Calculated properties

Q: What does HSE03 give for ordered MgHf<sub>0.5</sub>Ti<sub>0.5</sub>Ag<sub>4</sub> in No. 71?
A: The density of states within about 0.4 eV of the Fermi level is 0.365 states/eV per atom and the energy of mixing from MgTiAg4 and MgHfAg4 in the Cmmm structure is 0.750 meV/atom.

Q: What does DFT-HSE06 give for Mg<sub>2</sub>NbAu<sub>3</sub> in No. 123?
A: The density of states within about 0.4 eV of the Fermi level is 0.360 states/eV per atom.

Q: What does DFT-r2SCAN give for Nb<sub>2</sub>TiSnS<sub>8</sub> in No. 2?
A: The density of states within about 0.4 eV of the Fermi level is 0.422 states/eV per atom.

Q: What does DFT-HSE06 give for Cs<sub>2</sub>ZnCl<sub>5</sub> in No. 123?
A: The density of states within about 0.4 eV of the Fermi level is 1.003 states/eV per atom, the elastic constant C11 is -18.83 GPa, the elastic constant C12 is 40.69 GPa, the elastic constant C13 is 8.70 GPa, the elastic constant C33 is 29.00 GPa and the elastic constant C44 is 7.87 GPa.

Task: estimate the DFT-PBEsol result for ordered Ba<sub>1.5</sub>Ca<sub>0.5</sub>Mg in No. 123.
Answer: density of states within about 0.4 eV of the Fermi level 1.159 states/eV per atom

Q: What does r²SCAN-L give for AgCuBi in No. 216?
A: The density of states within about 0.4 eV of the Fermi level is 0.379 states/eV per atom.

Q: What does DFT-HSE06 give for ordered Ba<sub>0.25</sub>Sr<sub>0.75</sub>Mg in No. 229?
A: The density of states within about 0.4 eV of the Fermi level is 0.805 states/eV per atom, the shear modulus (Hill average) is 13.65 GPa, the Young's modulus (Hill average) is 32.94 GPa, the highest zone-centre vibration of the computed cell is 166.2 cm⁻¹, the energy of mixing from BaMg and SrMg in the Pmma structure is 9.571 meV/atom and the Poisson's ratio (Hill average) is 0.206.

Task: estimate the vdW-DF3-opt2 result for Ta<sub>2</sub>CuAgAl<sub>2</sub> in No. 12.
Answer: density of states within about 0.4 eV of the Fermi level 0.577 states/eV per atom

Q: What does DFT-HSE06 give for ordered Sc<sub>2</sub>Hf<sub>0.5</sub>Ti<sub>0.5</sub>In<sub>3</sub> in No. 139 (biaxial ε<sub>∥</sub> = +2.25%, (001) plane)?
A: The density of states within about 0.4 eV of the Fermi level is 0.418 states/eV per atom, the spin polarisation near the Fermi level is 41.28 % and the largest spin moment on one atom is 1.360 μB.

Task: estimate the rev-vdW-DF2 result for Mg<sub>2</sub>TaAlB<sub>8</sub> in No. 191.
Answer: density of states within about 0.4 eV of the Fermi level 0.146 states/eV per atom

Task: estimate the BEEF-vdW result for GaBiS<sub>2</sub> in No. 13.
Answer: density of states within about 0.4 eV of the Fermi level 0.130 states/eV per atom

Q: What does r²SCAN+SOC give for ordered MgHf<sub>0.5</sub>Zr<sub>1.5</sub>In<sub>3</sub> in No. 107 (P = 1.5 GPa)?
A: The density of states within about 0.4 eV of the Fermi level is 0.483 states/eV per atom.

Q: What does PBEsol+SOC give for TaRhNiMn in I-4m2?
A: The density of states within about 0.4 eV of the Fermi level is 0.838 states/eV per atom, the largest spin moment on one atom is 2.390 μB and the largest orbital moment on one atom, in size is 0.034 μB.

Task: estimate the DFT-r2SCAN result for BaHfSbP in No. 8.
Answer: density of states within about 0.4 eV of the Fermi level 0.214 states/eV per atom, highest zone-centre vibration of the computed cell 299.6 cm⁻¹ and energy of mixing from BaHfP2 and BaHfSb2 in the R-3m structure 38.11 meV/atom

Task: estimate the HSE12s result for LuPd<sub>2</sub>Ag in No. 12.
Answer: density of states within about 0.4 eV of the Fermi level 0.261 states/eV per atom

Task: estimate the r²SCAN+rVV10 result for BaNi<sub>2</sub>Pb<sub>2</sub>O<sub>7</sub> in No. 139 (remark: not the ground state).
Answer: density of states within about 0.4 eV of the Fermi level 0.170 states/eV per atom, spin polarisation near the Fermi level 40.18 % and largest spin moment on one atom 1.691 μB